Computed values

tetragonal Ir₄Ru (I4/m)
functional: DFT (r2SCAN)
ΔEf: -0.03 eV/atom

CuBe3AlO5 (P63mc)
functional: r2SCAN+U
net magnetic moment μ: 0.00 μ_B/atom

tetragonal ordered Na₀.₅Li₀.₅MgZnAlTe₄ (P4̄)
functional: DFT (r2SCAN)
net magnetic moment μ: 0.00 μ_B/atom

monoclinic Rb₂C₁₀Te₃ (P2/m)
functional: r2SCAN+rVV10
ΔEf: -0.24 eV/atom

SrSn3F12 (P21)
functional: DFT (r2SCAN)
EST(h⁺): 1.46 eV
depth of the hole polaron level: 3.02 eV

trigonal Sc₂Ge₂S₅ (P3̄m1)
functional: r2SCAN+rVV10
ΔEf: -1.24 eV/atom

Ti2TaAu2C2 (R-3m), (0001) surface, slab: large
functional: BEEF-vdW, on RPBE's structures
adsorption energy ΔE_H calculated with the BEEF-vdW functional: 0.61 eV
E_ads of OH (BEEF-vdW): 0.62 eV
hydrogen adsorption energy minus OH adsorption energy calculated with the BEEF-vdW functional: -0.01 eV

(010) monoclinic Co₇Ge₂ surface (P2₁/m)
functional: DFT (r2SCAN)
surface formation energy: 1.49 J m⁻²